First-principles data

PET-OMAD-S (machine-learned potential) predicts that La$_{2}$YInN in P4/mmm (remark: doubtful: the cell and its end members may not have kept one structure) has an energy of mixing from La3InN and Y3InN in the Pm-3m structure of 47.57 meV/atom.